| crystal | symmetry | functional | R at λ = 450 nm [%] | R at λ = 550 nm [%] | R at λ = 633 nm [%] | R at λ = 650 nm [%] |
|---|---|---|---|---|---|---|
| AuCa$_{3}$ | #11 | r2SCAN | 65 | 69 | 69 | 69 |
| Sn$_{2}$Ni$_{4}$MnCr | #166 | r2SCAN | 35 | 48 | 49 | 49 |
| Au$_{3}$Ge$_{2}$Bi$_{2}$ | #12 | r2SCAN+rVV10 | 61 | 68 | 71 | 72 |
| Zn$_{4}$Au$_{2}$Pd$_{3}$ | #12 | r2SCAN | 47 | 64 | 75 | 76 |
| Ga$_{2}$AuCa$_{5}$ | #140 | r2SCAN | 67 | 63 | 57 | 57 |
| Al$_{5}$Zn$_{2}$Zr | #139 | r2SCAN | 65 | 61 | 67 | 69 |
| In$_{3}$IrLa$_{3}$Ge$_{2}$ | #189 | r2SCAN | 53 | 50 | 51 | 52 |
| LaYPtZn | Amm2 | r2SCAN | 43 | 52 | 63 | 64 |
| PtCoLa$_{4}$ | #15 | r2SCAN | 48 | 51 | 51 | 51 |
| Cr$_{2}$VB$_{6}$ | #191 | r2SCAN | 44 | 57 | 59 | 60 |
| Ga$_{3}$Ni$_{2}$Gd | #191 | r2SCAN | 44 | 43 | 52 | 53 |
| Sn$_{2}$Pd$_{2}$Mg$_{2}$La | #166 | r2SCAN | 40 | 41 | 37 | 36 |
| Ni$_{2}$Tl$_{2}$O$_{5}$ | #123 | r2SCAN+U | 19 | 19 | 31 | 31 |
| Bi$_{5}$Y$_{6}$Sb | #12 | r2SCAN+rVV10 | 41 | 41 | 41 | 41 |
| Rh$_{4}$Mg$_{3}$As | #139 | r2SCAN | 53 | 55 | 56 | 56 |
| La3Te5 | P63/mcm | r2SCAN+rVV10 | 41 | 37 | 34 | 33 |
| Ga$_{9}$Ni$_{2}$Sr$_{3}$ | #71 | r2SCAN | 51 | 56 | 54 | 54 |
| AlAuY | #187 | r2SCAN | 34 | 52 | 55 | 54 |
| Ga$_{2}$Cu$_{3}$La | #194 | r2SCAN | 45 | 58 | 57 | 57 |
| YLa$_{3}$P$_{4}$ | #65 | r2SCAN+rVV10 | 32 | 32 | 34 | 34 |
| La3Bi2Sb | Immm | r2SCAN+rVV10 | 39 | 38 | 36 | 36 |
| SnInIr$_{2}$Sr | #129 | r2SCAN | 50 | 54 | 58 | 59 |
| TiTa2Se6 | C2/m | r2SCAN+rVV10 | 20 | 31 | 44 | 46 |
| titanium trialuminide | #139 | r2SCAN | 54 | 54 | 54 | 55 |